First-principles data

According to hybrid DFT (HSE06), interstitial Co in wurtzite AlN (P63mc) (charge -1) (remark: from a small supercell, whose images affect the defect strongly) has an on-site force constant of Co along the softest direction of 16.4 eV/Å², a middle eigenvalue of the on-site force-constant matrix of Co of 18.3 eV/Å² and an on-site force constant of Co along the stiffest direction of 18.3 eV/Å².